Within DFT (r2SCAN), Cr5GeB2 [I4/mcm] is found to have a 2p orbital population per B atom (occupied states) of 2.6 and a B 2p-band center vs. E_F (occupied states) of -4.41 eV. Rb3Sr2CaCl9 [P-3m1] was studied in r2SCAN+rVV10, where its 4p orbital population per Rb atom (occupied states) equals 6.0, its Rb 4p-band center vs. VBM (occupied states) equals -9.00 eV, its 3p orbital population per Cl atom (occupied states) equals 5.8 and its Cl 3p-band center vs. VBM (occupied states) equals -0.87 eV. Within r2SCAN+U, Sr2CrF6 [P42/mnm] is found to have a 3d orbital population per Cr atom (occupied states) of 4.3, a Cr 3d-band center vs. VBM (occupied states) of -1.79 eV, a 2p orbital population per F atom (occupied states) of 5.8 and a F 2p-band center vs. VBM (occupied states) of -5.92 eV. Within DFT (r2SCAN), MgAl11 [P6/mmm] is found to have a 3p orbital population per Al atom (occupied states) of 2.1 and an Al 3p-band center vs. E_F (occupied states) of -4.29 eV. Within DFT (r2SCAN), SmRuAsO [P4/nmm] is found to have a 5d orbital population per Sm atom (occupied states) of 1.4, a Sm 5d-band center vs. E_F (occupied states) of -4.42 eV, a 4d orbital population per Ru atom (occupied states) of 7.5, a Ru 4d-band center vs. E_F (occupied states) of -2.38 eV, a 4s orbital population per As atom (occupied states) of 1.6 and an As 4s-band center vs. E_F (occupied states) of -11.70 eV. Within DFT (r2SCAN), La3PtAl3Ge2 [P-62m] is found to have a 5d orbital population per La atom (occupied states) of 2.2, a La 5d-band center vs. E_F (occupied states) of -2.55 eV, a 4f orbital population per La atom (occupied states) of 0.2, a La 4f-band center vs. E_F (occupied states) of -1.96 eV, a 5d orbital population per Pt atom (occupied states) of 8.9 and a Pt 5d-band center vs. E_F (occupied states) of -4.08 eV. Cs2LiScBi2 [Ibam] was studied in r2SCAN+rVV10, where its 5p orbital population per Cs atom (occupied states) equals 6.0, its Cs 5p-band center vs. VBM (occupied states) equals -9.63 eV, its 3d orbital population per Sc atom (occupied states) equals 1.6, its Sc 3d-band center vs. VBM (occupied states) equals -1.15 eV, its 6s orbital population per Bi atom (occupied states) equals 1.7 and its Bi 6s-band center vs. VBM (occupied states) equals -9.89 eV. UPtGe [Imm2] was studied in DFT (r2SCAN), where its 4s orbital population per Ge atom (occupied states) equals 1.3, its Ge 4s-band center vs. E_F (occupied states) equals -9.05 eV, its 4p orbital population per Ge atom (occupied states) equals 2.7 and its Ge 4p-band center vs. E_F (occupied states) equals -3.33 eV. Within DFT (r2SCAN), Tl3SrZn2F9 [P-3m1] is found to have a 6s orbital population per Tl atom (occupied states) of 1.9, a Tl 6s-band center vs. VBM (occupied states) of -2.06 eV, a 6p orbital population per Tl atom (occupied states) of 0.5, a Tl 6p-band center vs. VBM (occupied states) of -2.86 eV, a 3d orbital population per Zn atom (occupied states) of 10 and a Zn 3d-band center vs. VBM (occupied states) of -3.31 eV. ScZrZn2 [P4/mmm] was studied in DFT (r2SCAN), where its 3d orbital population per Sc atom (occupied states) equals 2.1, its Sc 3d-band center vs. E_F (occupied states) equals -1.56 eV, its 4d orbital population per Zr atom (occupied states) equals 3.5, its Zr 4d-band center vs. E_F (occupied states) equals -1.53 eV, its 3d orbital population per Zn atom (occupied states) equals 9.9 and its Zn 3d-band center vs. E_F (occupied states) equals -7.16 eV. LaMgGeF [P4/nmm] was studied in DFT (r2SCAN), where its 4p orbital population per Ge atom (occupied states) equals 3.8, its Ge 4p-band center vs. VBM (occupied states) equals -1.92 eV, its 2p orbital population per F atom (occupied states) equals 5.5 and its F 2p-band center vs. VBM (occupied states) equals -7.40 eV. Ca2PdGa3 [Fmmm] was studied in DFT (r2SCAN), where its 4d orbital population per Pd atom (occupied states) equals 9.4, its Pd 4d-band center vs. E_F (occupied states) equals -2.94 eV, its 4s orbital population per Ga atom (occupied states) equals 1.3, its Ga 4s-band center vs. E_F (occupied states) equals -6.16 eV, its 4p orbital population per Ga atom (occupied states) equals 2.5 and its Ga 4p-band center vs. E_F (occupied states) equals -2.27 eV. Within r2SCAN+rVV10, SrPaUS6 [P-31c] is found to have a 6d orbital population per Pa atom (occupied states) of 2.7, a 5f orbital population per Pa atom (occupied states) of 1.6, a Pa 5f-band center vs. VBM (occupied states) of -1.44 eV, a 6d orbital population per U atom (occupied states) of 2.6, a 5f orbital population per U atom (occupied states) of 2.8 and a U 5f-band center vs. VBM (occupied states) of -0.91 eV. Y4RhAg3 [P4/mmm] was studied in DFT (r2SCAN), where its 4d orbital population per Y atom (occupied states) equals 2.1, its Y 4d-band center vs. E_F (occupied states) equals -2.02 eV, its 4d orbital population per Rh atom (occupied states) equals 8.4, its Rh 4d-band center vs. E_F (occupied states) equals -2.36 eV, its 4d orbital population per Ag atom (occupied states) equals 9.7 and its Ag 4d-band center vs. E_F (occupied states) equals -5.28 eV. Within DFT (r2SCAN), HoNiGe2 [Cmcm] is found to have a 5d orbital population per Ho atom (occupied states) of 2.2, a Ho 5d-band center vs. E_F (occupied states) of -3.00 eV, a 3d orbital population per Ni atom (occupied states) of 8.9, a Ni 3d-band center vs. E_F (occupied states) of -2.47 eV, a 4s orbital population per Ge atom (occupied states) of 1.3 and a Ge 4s-band center vs. E_F (occupied states) of -9.36 eV. La6Cu6O17 [P312] was studied in DFT (r2SCAN), where its 5d orbital population per La atom (occupied states) equals 1.2, its La 5d-band center vs. E_F (occupied states) equals -2.98 eV, its 4f orbital population per La atom (occupied states) equals 0.2, its La 4f-band center vs. E_F (occupied states) equals -1.85 eV, its 3d orbital population per Cu atom (occupied states) equals 9.1 and its Cu 3d-band center vs. E_F (occupied states) equals -3.27 eV. Within r2SCAN+rVV10, C8H5KO4 [Pca21] is found to have a 3p orbital population per K atom (occupied states) of 6.0, a K 3p-band center vs. VBM (occupied states) of -11.17 eV, a 1s orbital population per H atom (occupied states) of 0.6, a H 1s-band center vs. VBM (occupied states) of -5.73 eV, a 2p orbital population per C atom (occupied states) of 2.6 and a C 2p-band center vs. VBM (occupied states) of -4.64 eV. Within DFT (r2SCAN), Ti3Mn2RuSi3 [Amm2] is found to have a 3d orbital population per Ti atom (occupied states) of 3.0, a Ti 3d-band center vs. E_F (occupied states) of -2.08 eV, a 3d orbital population per Mn atom (occupied states) of 5.9, a Mn 3d-band center vs. E_F (occupied states) of -2.16 eV, a 4d orbital population per Ru atom (occupied states) of 7.5 and a Ru 4d-band center vs. E_F (occupied states) of -3.05 eV. Within DFT (r2SCAN), PdCuGa4 [I4/mcm] is found to have a 4d orbital population per Pd atom (occupied states) of 9.2, a Pd 4d-band center vs. E_F (occupied states) of -4.10 eV, a 3d orbital population per Cu atom (occupied states) of 9.7, a Cu 3d-band center vs. E_F (occupied states) of -3.31 eV, a 4s orbital population per Ga atom (occupied states) of 1.2 and a Ga 4s-band center vs. E_F (occupied states) of -6.01 eV. Within DFT (r2SCAN), Zr4Cu2S [C2/m] is found to have a 4d orbital population per Zr atom (occupied states) of 3.2, a Zr 4d-band center vs. E_F (occupied states) of -1.97 eV, a 3d orbital population per Cu atom (occupied states) of 9.6, a Cu 3d-band center vs. E_F (occupied states) of -3.57 eV, a 3p orbital population per S atom (occupied states) of 4.4 and a S 3p-band center vs. E_F (occupied states) of -6.01 eV. Within DFT (r2SCAN), Sc4SeS3 [Cmmm] is found to have a 3d orbital population per Sc atom (occupied states) of 2.0, a Sc 3d-band center vs. E_F (occupied states) of -3.49 eV, a 4p orbital population per Se atom (occupied states) of 4.8, a Se 4p-band center vs. E_F (occupied states) of -4.91 eV, a 3p orbital population per S atom (occupied states) of 4.8 and a S 3p-band center vs. E_F (occupied states) of -5.69 eV. Pb7Br2F12 [P-6] was studied in DFT (r2SCAN), where its 2p orbital population per F atom (occupied states) equals 5.6 and its F 2p-band center vs. VBM (occupied states) equals -2.89 eV. La2Pd3Al2 [Cmcm] was studied in DFT (r2SCAN), where its 5d orbital population per La atom (occupied states) equals 2.0, its La 5d-band center vs. E_F (occupied states) equals -2.49 eV, its 4f orbital population per La atom (occupied states) equals 0.2, its La 4f-band center vs. E_F (occupied states) equals -2.13 eV, its 4d orbital population per Pd atom (occupied states) equals 9.3 and its Pd 4d-band center vs. E_F (occupied states) equals -3.47 eV. Within DFT (r2SCAN), CaIrBO5 [P-1] is found to have a 5d orbital population per Ir atom (occupied states) of 6.4, an Ir 5d-band center vs. E_F (occupied states) of -4.30 eV, a 2p orbital population per B atom (occupied states) of 1.0, a B 2p-band center vs. E_F (occupied states) of -6.17 eV, a 2p orbital population per O atom (occupied states) of 4.9 and an O 2p-band center vs. E_F (occupied states) of -4.04 eV. Y7Ir3 [P63mc] was studied in DFT (r2SCAN), where its 4d orbital population per Y atom (occupied states) equals 2.0, its Y 4d-band center vs. E_F (occupied states) equals -2.07 eV, its 5d orbital population per Ir atom (occupied states) equals 8.2 and its Ir 5d-band center vs. E_F (occupied states) equals -2.79 eV. Within DFT (r2SCAN), LiLu2Ir [Fm-3m] is found to have a 5d orbital population per Lu atom (occupied states) of 2.2, a Lu 5d-band center vs. E_F (occupied states) of -2.15 eV, a 4f orbital population per Lu atom (occupied states) of 14, a Lu 4f-band center vs. E_F (occupied states) of -4.67 eV, a 5d orbital population per Ir atom (occupied states) of 8.0 and an Ir 5d-band center vs. E_F (occupied states) of -2.72 eV. Cs3UPu2Se6 [C2/m] was studied in r2SCAN+rVV10, where its 5p orbital population per Cs atom (occupied states) equals 6.0, its Cs 5p-band center vs. VBM (occupied states) equals -9.84 eV, its 6d orbital population per U atom (occupied states) equals 2.0, its 5f orbital population per U atom (occupied states) equals 3.1, its U 5f-band center vs. VBM (occupied states) equals -0.33 eV and its 6d orbital population per Pu atom (occupied states) equals 1.9. Within DFT (r2SCAN), Fe3Co [Cmcm] is found to have a 3d orbital population per Fe atom (occupied states) of 6.8, a Fe 3d-band center vs. E_F (occupied states) of -2.52 eV, a 3d orbital population per Co atom (occupied states) of 7.8 and a Co 3d-band center vs. E_F (occupied states) of -2.59 eV. ScB9N [R-3m] was studied in DFT (r2SCAN), where its 3d orbital population per Sc atom (occupied states) equals 1.6, its Sc 3d-band center vs. E_F (occupied states) equals -3.61 eV, its 2p orbital population per B atom (occupied states) equals 2.1, its B 2p-band center vs. E_F (occupied states) equals -6.02 eV, its 2p orbital population per N atom (occupied states) equals 4.0 and its N 2p-band center vs. E_F (occupied states) equals -6.82 eV. SrAcAgSe3 [P21/m] was studied in r2SCAN+rVV10, where its 4d orbital population per Ag atom (occupied states) equals 9.8, its Ag 4d-band center vs. VBM (occupied states) equals -3.76 eV, its 6d orbital population per Ac atom (occupied states) equals 1.9, its 5f orbital population per Ac atom (occupied states) equals 0.5, its Ac 5f-band center vs. VBM (occupied states) equals -2.16 eV and its 4p orbital population per Se atom (occupied states) equals 4.9. FrAuBr2Cl [I4/mmm] was studied in r2SCAN+rVV10, where its 5d orbital population per Au atom (occupied states) equals 9.4, its Au 5d-band center vs. VBM (occupied states) equals -3.43 eV, its 4p orbital population per Br atom (occupied states) equals 5.4, its Br 4p-band center vs. VBM (occupied states) equals -2.38 eV, its 3p orbital population per Cl atom (occupied states) equals 5.6 and its Cl 3p-band center vs. VBM (occupied states) equals -2.57 eV. Li5Ce5Si4N12 [P-4b2] was studied in DFT (r2SCAN), where its 2p orbital population per N atom (occupied states) equals 4.3 and its N 2p-band center vs. VBM (occupied states) equals -4.27 eV.